crystal	case	theory	Voronoi spin population of the atom [electrons]
2H-AlN	substitutional silicon on the nitrogen site, charge +1, spin 1, about Cs symmetry, nucleus: N with 4 Al at 1.86 to 1.89 Å, 3.05 Å from the atom with the most spin	r2SCAN on HSE06 geometries	0.053